DFT results

When hcp Mg in P6_3/mmc (+4.5% (10-10) biaxial strain) is calculated with DFT-PBEsol (remark: doubtful), the strain energy Es is 12.17 meV atom⁻¹.
When SiGe in P-6m2 (-2.4% (10-10) biaxial strain) is calculated with GFN1-xTB (tight binding), the strain energy Es is 12.69 meV atom⁻¹ and the direction-averaged in-plane stress σip (positive for tension) is -3.694 GPa.
When rock-salt PbSe in Fm-3m (-1% uniaxial strain along [001]) is calculated with DFT (LDA), the strain energy Es is 1.285 meV atom⁻¹ and the uniaxial tensile stress (negative in compression) is -1.552 GPa.
We ran PET-MAD-S 1.6 (machine-learned potential) on fluorite-type SrCl2 (+1% (110) biaxial strain) and found that its strain energy Es is 0.989 meV atom⁻¹ and its direction-averaged in-plane stress σip (positive for tension) is 0.546 GPa.
When antifluorite Mg2Si (+1% (110) biaxial strain) is calculated with PET-OMAD-S (machine-learned potential), the strain energy Es is 1.551 meV atom⁻¹ and the direction-averaged in-plane stress σip (positive for tension) is 1.169 GPa.
When Al2AsSb in P-4m2 (-2% (001) biaxial strain) is calculated with PBEsol+SOC, the strain energy Es is 6.288 meV atom⁻¹ and the direction-averaged in-plane stress σip (positive for tension) is -1.956 GPa.
We ran PW91 on layered RhLiO2 in R-3m (+1.6% [11-20] uniaxial strain) and found that its strain energy Es is 1.421 meV atom⁻¹ and its uniaxial tensile stress (negative in compression) is 3.008 GPa.
When cristobalite-type BPO4 in I-4 ((100) plane strained biaxially by +3%, remaining dimensions unchanged) is calculated with DFT-PBEsol, the strain energy Es is 11.04 meV atom⁻¹ and the direction-averaged in-plane stress σip (positive for tension) is 5.546 GPa.
We ran DFT (LDA) on ZnMgO2 in P3m1 (-0.75% (0001) biaxial strain) and found that its strain energy Es is 0.922 meV atom⁻¹ and its direction-averaged in-plane stress σip (positive for tension) is -1.729 GPa.
We ran GFN1-xTB (tight binding) on diamond cubic Sn (-1.2% (111) biaxial strain) and found that its strain energy Es is 2.969 meV atom⁻¹ and its direction-averaged in-plane stress σip (positive for tension) is -1.195 GPa.
We ran MEAM (force field) on AlN (+0.75% [11-20] uniaxial strain) and found that its strain energy Es is 0.326 meV atom⁻¹ and its uniaxial tensile stress (negative in compression) is 1.312 GPa.
We ran PET-OMAD-S (machine-learned potential) on Nb2AlC MAX phase in P63/mmc (+2.4% uniaxial strain along [0001]) and found that its strain energy Es is 5.817 meV atom⁻¹ and its uniaxial tensile stress (negative in compression) is 5.373 GPa.